Q: What does rev-vdW-DF2 give for the reaction Ru(C2H5)Cp(CO)2* → Ru(cyclo[CCHCHCHCH])(C2H5)(CO)2* + H* on Ru(0001) precovered with 3.1 C2H5 per nm² (1.59 nm² of surface per periodic cell) (remark: this method missed its lab check on clean surfaces' barriers)?
A: The activation barrier from the adsorbed reactant is 0.57 eV, the energy of the transition state relative to the gas-phase reactant is -2.16 eV and the energy of the transition state less that on the clean surface, both relative to the gas is 0.46 eV.

Q: What does RPBE//rev-vdW-DF2 give for the reaction IrHCl2* → IrCl2* + H* on Ir(111)?
A: The activation barrier from the adsorbed reactant is 0.36 eV.

Task: estimate the rev-vdW-DF2 result for HCN_ads → CN_ads + H_ads on silicon-terminated CoSi2(111) (remark: this method missed its lab check).
Answer: activation barrier from the adsorbed reactant 1.19 eV and energy of the transition state relative to the gas-phase reactant -0.16 eV

Q: What does optB88-vdW//rev-vdW-DF2 give for the reaction CHC* → CH* + C* on Rh(211) (remark: the same calculation in rev-vdW-DF2 missed its lab check)?
A: The activation barrier from the adsorbed reactant is 1.52 eV.

Q: What does RPBE//rev-vdW-DF2 give for the splitting of surface-bound CH2OH into surface-bound CHOH and one hydrogen adatom on the nickel/silicon-terminated (010) face of NiSi (b the shortest axis, c the longest)?
A: The activation barrier from the adsorbed reactant is 1.16 eV.

Q: What does r2SCAN+rVV10//rev-vdW-DF2 give for the reaction Zn(C2H5)* → Zn* + C2H5* on Co(0001) (remark: the same calculation in rev-vdW-DF2 missed its lab check)?
A: The activation barrier from the adsorbed reactant is 0.82 eV.

Task: estimate the rev-vdW-DF2 result for the ring-to-chain isomerization of adsorbed C6 on Al-terminated Al3Ta(110) (chain-C6: a chain of bare carbon atoms, ring-C6: a ring of bare carbon atoms) (remark: this method missed its lab check; the surface itself rearranges).
Answer: activation barrier from the adsorbed reactant 0.79 eV

Q: What does optB88-vdW//rev-vdW-DF2 give for the reaction MoCl* → Mo* + Cl* on Mo/N-terminated β-Mo2N(001) (remark: the same calculation in rev-vdW-DF2 missed its lab check)?
A: The activation barrier from the adsorbed reactant is 0.52 eV.

Q: What does rev-vdW-DF2 give for H2O_ads → OH_ads + H_ads on aluminum-terminated Al3Ti(110) (remark: this method missed its lab check)?
A: The activation barrier from the adsorbed reactant is 0.56 eV and the energy of the transition state relative to the gas-phase reactant is 0.05 eV.

Task: estimate the rev-vdW-DF2 result for the bond scission of adsorbed SiI2OH that gives SiI2* and OH* on Si-terminated MoSi2(112) with the tetragonal crystal structure (remark: this method missed its lab check; the saddle is mainly another motion than the bond's breaking).
Answer: activation barrier from the adsorbed reactant 0.16 eV

Q: What does r2SCAN+rVV10//rev-vdW-DF2 give for the reaction SiH2* → SiH* + H* on Si-terminated tetragonal WSi2(112) (remark: the same calculation in rev-vdW-DF2 missed its lab check; the barrier may be too low, as DFT didn't follow the whole path)?
A: The activation barrier from the adsorbed reactant is 0.63 eV.

Task: estimate the optB88-vdW//rev-vdW-DF2 result for Mo(CO)6(a) → Mo(CO)5(a) + CO(a) on oxygen-precovered molybdenum (110) at 11.4 O nm⁻² (1.75 nm² of surface per periodic cell) (remark: the same calculation in rev-vdW-DF2 missed its lab check on clean surfaces' barriers; the layer rearranges into a higher form than its reference, and a lower one may exist; the layer has a lower arrangement that the search missed).
Answer: activation barrier from the adsorbed reactant 0.51 eV

Task: estimate the r2SCAN+rVV10//rev-vdW-DF2 result for the reaction Pt(MeCp)(CH3)3* → Pt(MeCp)(CH2)(CH3)2* + H* on Si-terminated PtSi(011) (axes b < a < c) (remark: the same calculation in rev-vdW-DF2 missed its lab check).
Answer: activation barrier from the adsorbed reactant 1.54 eV and energy of the transition state relative to the gas-phase reactant 0.29 eV

Task: estimate the optB88-vdW//rev-vdW-DF2 result for SiHI3_ads → SiI3_ads + H_ads on silicon-terminated NbSi2(10-12) (remark: the same calculation in rev-vdW-DF2 missed its lab check; an adsorbate has partly split; the path may rise further; only an estimate, as no saddle converged).
Answer: activation barrier from the adsorbed reactant 0.28 eV

Task: estimate the r2SCAN+rVV10//rev-vdW-DF2 result for SiBr2Cl_ads → SiBr2_ads + Cl_ads on silicon-terminated TaSi2(10-12) (remark: the same calculation in rev-vdW-DF2 missed its lab check).
Answer: activation barrier from the adsorbed reactant 0.11 eV

Q: What does RPBE//rev-vdW-DF2 give for the reaction Ni(EtCp)* → Ni* + (EtCp)* on Si-terminated NiSi2(111)?
A: The activation barrier from the adsorbed reactant is 0.68 eV.

Q: What does RPBE//rev-vdW-DF2 give for the reaction Al(N(CH3)2)3I* → Al(N(CH3)2)3* + I* on Al-terminated γ-TiAl(110)?
A: The activation barrier from the adsorbed reactant is 0.63 eV.

Q: What does RPBE//rev-vdW-DF2 give for the dissociation of adsorbed CH3I into adsorbed CH3 and I on the Al/Ir-terminated IrAl(110) surface?
A: The activation barrier from the adsorbed reactant is 0.97 eV and the energy of the transition state relative to the gas-phase reactant is 0.71 eV.

Task: estimate the r2SCAN+rVV10//rev-vdW-DF2 result for the decomposition of surface-bound CH2CHCH to surface-bound CH2CCH and hydrogen adatom on Cu(111) (remark: the same calculation in rev-vdW-DF2 missed its lab check).
Answer: activation barrier from the adsorbed reactant 1.24 eV

Q: What does optB88-vdW//rev-vdW-DF2 give for the reaction CH3NH* → CH3N* + H* on Al/Rh-terminated RhAl(110) (remark: the same calculation in rev-vdW-DF2 missed its lab check)?
A: The activation barrier from the adsorbed reactant is 0.88 eV.

Q: What does rev-vdW-DF2 give for SiClF_ads → SiF_ads + Cl_ads on silicon-terminated Mo5Si3(110) (remark: this method missed its lab check)?
A: The activation barrier from the adsorbed reactant is 0.82 eV.

Q: What does RPBE//rev-vdW-DF2 give for the dissociation AlH2(Me-amd)* → AlH2* + Me-amd* on the Al/Sc-terminated Al3Sc(111) surface (Me-amd: N,N'-dimethylacetamidinate) (remark: DFT didn't follow the whole path; the reactant is unbound in this method, so this means little; the top lies below the separated reactants or products)?
A: The activation barrier from the adsorbed reactant is -0.27 eV.

Q: What does optB88-vdW//rev-vdW-DF2 give for the decomposition of surface-bound CH3CH2CHC to surface-bound CH3CHCHC and hydrogen adatom on W(110) (remark: the same calculation in rev-vdW-DF2 missed its lab check)?
A: The activation barrier from the adsorbed reactant is 0.39 eV.

Q: What does optB88-vdW//rev-vdW-DF2 give for the dissociation of adsorbed Ti(NH2)F2 into adsorbed Ti(NH)F2 and H on the N/Ti-terminated TiN(100) surface (remark: the same calculation in rev-vdW-DF2 missed its lab check)?
A: The activation barrier from the adsorbed reactant is 0.97 eV.

Task: estimate the r2SCAN+rVV10//rev-vdW-DF2 result for the reaction CN* → C* + N* on Si/Ti-terminated C54-TiSi2(131) (axes a < b < c) (remark: the same calculation in rev-vdW-DF2 missed its lab check).
Answer: activation barrier from the adsorbed reactant 1.42 eV

Task: estimate the optB88-vdW//rev-vdW-DF2 result for scission of CH2NC* into CHNC* and H* on the (011) face of IrSi terminated by Si (axes b < a < c) (remark: the same calculation in rev-vdW-DF2 missed its lab check).
Answer: activation barrier from the adsorbed reactant 1.15 eV

Task: estimate the rev-vdW-DF2 result for the reaction CH3N(CH3)CH2CN(CH3)CH3* → CH3N(CH3)CCH2* + N(CH3)2* on Al/Ni-terminated NiAl(110) (remark: this method missed its lab check).
Answer: activation barrier from the adsorbed reactant 0.67 eV

Q: What does rev-vdW-DF2 give for Ta(NH3)Br* decomposition to TaBr* and NH3* over the N-terminated (10-11) facet of epsilon-TaN (remark: this method missed its lab check; the barrier may be too low, as DFT didn't follow the whole path; the saddle is mainly another motion than the bond's breaking)?
A: The activation barrier from the adsorbed reactant is 0.33 eV.

Q: What does rev-vdW-DF2 give for SiBr2Cl_ads → SiBrCl_ads + Br_ads on silicon-terminated Mo3Si(110) (remark: this method missed its lab check)?
A: The activation barrier from the adsorbed reactant is 0.20 eV.

Task: estimate the RPBE//rev-vdW-DF2 result for the reaction Ni(cyclo[CCHCHCHCH])(NO)* → Ni(NO)* + cyclo[CCHCHCHCH]* on Ni-terminated δ-Ni2Si(100) (axes b < a < c).
Answer: activation barrier from the adsorbed reactant 0.57 eV